Simulation summary

Within r2SCAN+rVV10, H8N3O2P (#14) is found to have a mean Bader atomic volume of phosphorus of 3.2 Å^3, a mean Bader atomic volume of oxygen of 17.4 Å^3, a mean Bader atomic volume of nitrogen of 17.9 Å^3 and a mean Bader atomic volume of hydrogen of 2.9 Å^3.